{"formula": "wurtzite GaN", "sg": "P63mc", "case": "Zn on Ga's site next to Zn on Ga's site, charge -1, spin 1/2, about Cs symmetry, nucleus: Ga with 4 N at 1.92 to 1.95 Å, 3.7 Å from the atom with the most spin, mean of 2 alike", "xc": "HSE06", "remark": "the isotropic part lacks core polarization", "isotropic ⁶⁹Ga hyperfine coupling a [MHz]": -17.4, "axial ⁶⁹Ga hyperfine coupling b (A∥ = a + 2b) [MHz]": 0.36}